{"formula": "TaMoO5", "sg": "C2/c", "xc": "r²SCAN+U", "remark": "has imaginary modes", "most imaginary phonon frequency [cm-1]": -166, "highest phonon frequency [cm-1]": 969}